DFT results

Calculations on the reaction NHNH* → 2 NH* on Mo/N-terminated β-Mo2N(001) with r2SCAN+rVV10//rev-vdW-DF2 (remark: the same calculation in rev-vdW-DF2 missed its lab check) yield an energy barrier for the surface reaction from the adsorbed initial state of 1.23 eV and an ETS relative to the gas-phase reactant of -2.58 eV. Calculations on the reaction O-H* + MoO2Cl2 → O-MoO2Cl* + HCl at a full inhibitor layer of methanesulfonic acid (bound by MeSO3H + OH* → CH3SO3* + H2O; 3.6 per nm²), less one molecule per cell, on a-Al2O3 with an OH site density of 7.2 sites/nm² (supercell area 1.11 nm², p_gas = 10 Pa) with transition-state theory on rev-vdW-DF2//r2SCAN+rVV10 (remark: not checked against measurements; one patch of a glass that a learned potential made; the slab has a lower form; with estimated vibrations) yield a base-10 logarithm of the per-site net rate in s⁻¹ at 250 °C, assuming no competing reactions of -2.4, a base-10 logarithm of the per-site net rate in s⁻¹ at 400 °C, assuming no competing reactions of -2.0 and a base-10 logarithm of the per-site net rate in s⁻¹ at 550 °C, assuming no competing reactions of -1.7. Calculations on LaCu2Si2 in I4/mmm (r2SCAN structure) with r2SCAN+SOC yield a Fermi velocity averaged over the Fermi surface of 7.82 ×10⁵ m/s. Calculations on the Mo(CH3)F5 adsorbate on Mo(111) with optB88-vdW//rev-vdW-DF2 (remark: the same calculation in rev-vdW-DF2 missed its lab check) yield a formation energy w.r.t. Mo(s) + CH4(g) + HF(g) + H2(g) of -5.12 eV. Calculations on the Σ = 33 (714)[11-2] symmetrical tilt GB in CsCl-type IrAl with GGA-PBEsol (remark: not checked against measurements) yield a work of separation of 3.42 J/m². With r²SCAN, we obtain for a Zn atom (bonded to 5 O at 1.98 to 2.47 Å) in a-InGaZnO (In:Ga:Zn = 1:3:6) (sample 4, generated by quenching, no defect introduced) (remark: such values missed their lab check; a learned potential made the glass) a ⁶⁷Zn quadrupole coupling C_Q (eQV_zz/h) of -13.5 MHz and a quadrupolar asymmetry parameter ηQ of 0.31. With r²SCAN, we obtain for an O atom (bonded to 1 In, 1 Ga and 2 Zn; 3.21 Å from the defect) at an O vacancy holding one H (charge +1; as H on metal; the missing O was bonded to 2 In and 1 Ga; nearest metals In at 2.0 Å, In at 2.2 Å, Ga at 2.9 Å, Ga at 3.1 Å and Zn at 3.2 Å) in amorphous InGaZnO4 with a low mass density of 5.53 g cm⁻³ (remark: such values missed their lab check; a learned potential made the glass) a ¹⁷O quadrupolar coupling constant C_Q of -2.60 MHz and a quadrupolar asymmetry parameter ηQ of 0.69. Calculations on the first intermediate in the aqueous cleavage of the Si-O bond of Si(OH)2F-OSi(OH)3 (a cluster model of SiO2) by water (helped by NH3) (3 further explicit waters, etchant at 1 mol/L, associative path; at this point: adduct) with ωB97M-V/SMD//B3LYP-D4 yield a Wiberg bond order (WBO) of the silicon–oxygen bond to the leaving group of 0.69, a partial charge on the central Si from IAO population analysis of 1.92 e and a partial charge on the leaving oxygen from intrinsic atomic orbital analysis of -1.03 e.